Computed values

Calculations on a (0001)-oriented surface of C4Ga4Ti in P-3m1, trigonal with PBEsol yield a surface energy per unit area of 0.50 J m-2.